r²SCAN-D4//ωB97X-D3(BJ) gives the gas-phase dissociative ionization e⁻ + IrCp(CO)(NCMe) → Ir(CO)(NCMe) + Cp⁺ + 2 e⁻ (NCMe: acetonitrile) (remark: not checked against measurements) a thermochemical threshold at 0 K of 11.24 eV. one-shot HSE06 on r²SCAN+rVV10 orbitals and geometries predicts that an unsupported (001) nanosheet comprising 6 cationic layers of orthorhombic Pca21-ZrO$_2$ (polar axis: c, positive face: 2 F⁻ added per cell, negative face: 2 × (O → F) per cell, cell area: 27 Å², face labels: by as-cut polarization) (remark: not checked against measurements) has a parent-crystal ΔE vs. bulk monoclinic (P21/c) of 62.4 meV per cation. PBE0-D3(BJ)//ωB97X-D3(BJ) predicts that the gas-phase ion-pair formation e⁻ + BMe(NMe2)2 → B(NMe2)2⁺ + CH3⁻ + e⁻ (remark: not checked against measurements) has a thermochemical threshold at 0 K of 9.22 eV. CCSD(T)//ωB97X-D3(BJ) gives the gas-phase ion-pair formation e⁻ + LaCl2(SH) → LaCl(SH)⁺ + Cl⁻ + e⁻ (remark: not checked against measurements) a thermochemical threshold at 0 K of 7.54 eV. r²SCAN+rVV10//rev-vdW-DF2 gives MoBr$_2$(ads) → MoBr(ads) + Br(ads) on MoSi$_2$(112) (tetragonal, Si termination, O precoverage 12.1 nm⁻²) (surface cell area 1.24 nm²) (remark: the same calculation in rev-vdW-DF2 missed its lab check on clean surfaces' barriers; the surface itself rearranges; the layer rearranges into a higher form than its reference, and a lower one may exist; the layer has a lower arrangement that the search missed; the saddle has no imaginary mode on a rigid slab; may include a further rebuilding of the surface; the products may have a lower form, or attract) a reverse barrier height, E$_b$,rev, from products at infinite separation on the surface of 0.96 eV. HISS gives interstitial hydrogen near the interface between amorphous HfO$_2$ and the underlying amorphous In$_3$GaZn$_2$O$_8$ (0.6 Å from interface 1 in a-HfO$_2$, bonded to 1 O for q = +1 and to 2 Hf + 1 Zn for q = -1) (remark: one site in one model; the same calculation in HSE06 missed its lab check) an effective correlation energy U_eff at charge state 0 of -3.58 eV. BEEF-vdW on rev-vdW-DF2 geometries predicts that an ordered monolayer of the thiol C11H24S (R-SH → RS* + ½ H2, R = undecyl) on bare Pt(111) substrate (remark: not checked against measurements; a small difference, which magnifies errors) has a reaction energy per additional molecule as coverage goes from 3.75 to 4.28 nm⁻² (negative if favourable) of -1.4 eV and a reaction energy per additional molecule as coverage goes from 4.28 to 5.00 nm⁻² (negative if favourable) of 0.0 eV. RPBE at r²SCAN's lattice predicts that C on Si's site in diamond cubic Si (Fd-3m) (charge 0, Td symmetry) has a ⟨d(C–Si)⟩ (defect C, 4 neighbors, 64-site cell, 1 k-point) of 2.027 Å. r²SCAN+rVV10 predicts that SiH(NMe2)3 adsorbed on θ-TaN(0001), with a full layer of NH in the places of the next N (1.12 intact molecules per nm²) (remark: an idealized termination) has a shortest adsorbate-surface H···H contact (non-bonded) of 2.01 Å and a maximum adsorption-induced Si–N bond length change of 0.010 Å. RPBE on rescaled r²SCAN geometries predicts that a free-standing (0001) nanofilm (thickness 1.75 nm) of molybdenum phosphide (P$\bar{6}$m2, #187) (11 atomic layers, P-terminated on both sides, T = 300 K, transport along [11$\bar{2}$0]) (remark: not checked against measurements) has a ballistic conductance per unit width for a Fermi level shift of -0.2 eV of 8.85 G₀/nm, a ballistic conductance per unit width for a Fermi level shift of -0.1 eV of 9.35 G₀/nm, a ballistic conductance per unit width for a Fermi level shift of +0.1 eV of 14.1 G₀/nm and a ballistic conductance per unit width for a Fermi level shift of +0.2 eV of 12.7 G₀/nm. RPBE predicts that a Si dangling bond (backed by one Ge, one O and one Si) near the interface of SiO2 on Si0.5Ge0.5(001) strained to Si (0.7 Å into the Si0.5Ge0.5 from interface 2, total charge 0, reaction: Si• + H2 → Si-H + H) (remark: one path at one site in one model; the released atom ends up bonded, not free; the same calculation in HSE06 missed its lab check) has an initial-state energy relative to the isolated neutral dangling bond and gas-phase H$_2$ of 0.85 eV, an E$_{TS}$ relative to neutral DB + H$_2$(g) of 1.18 eV and a reaction energy for infinitely separated reactants and products of 1.46 eV. r²SCAN+rVV10 gives a free-standing (0001) film of 10 cation layers cut from wurtzite (P63mc) GaN (2×2 cell, with 3 × (OH⁻ added on the positive face and H⁺ added on the negative face) per 35 Å² cell) (remark: not checked against measurements; sensitive to the arrangement of H; the k-mesh can miss a band edge) an ionization potential of the positively poled surface of 6.92 eV, a VBM depth below the vacuum level of the negative polar face of 3.84 eV, a χ (P⁺ surface) of 4.93 eV, an EA of the negatively polarized surface of 1.86 eV and a computed band gap (counting any surface states) of 2.0 eV.